Calculations on GeSSe in P3m1, trigonal with PBEsol+D3 yield a bulk modulus of 41 GPa.